1. corundum (Al₂O₃), complex of a hafnium dopant on an aluminum site and a magnesium dopant on an aluminum site, charge +1, spin 1/2, about C1 symmetry, nucleus: Al with 6 O at 1.85 to 1.96 Å, 1.94 Å from the atom with the most spin: HSE06 (remark: the isotropic part lacks core polarization) ²⁷Al principal hyperfine constant Aii (smallest in magnitude) -11.6 MHz, principal ²⁷Al hyperfine coupling of second-largest magnitude -14.1 MHz, principal ²⁷Al hyperfine coupling of largest magnitude -14.2 MHz
2. wurtzite AlN [P63mc], O on N's site next to Ti on Al's site, charge +1, spin 1/2, about Cs symmetry, nucleus: Al with 4 N at 1.89 to 1.90 Å, 3.18 Å from the atom with the most spin, mean of 2 alike: HSE06 (remark: the isotropic part lacks core polarization) ²⁷Al principal hyperfine constant Aii (smallest in magnitude) 2.59 MHz, principal ²⁷Al hyperfine coupling of second-largest magnitude 3.45 MHz, principal ²⁷Al hyperfine coupling of largest magnitude 5.01 MHz